Simulation summary

Compound; System; Functional; Remark; Work of cleaving inside the Mo, leaving its interfacial layer attached [J/m^2]
the coincidence interface of Mo(110) with Ru(0001); matched at 15:16 surface cells, rotated by 24.7°, Ru strained by 3% and 0.9%; RPBE; "not checked against measurements; an idealized interface"; 5.24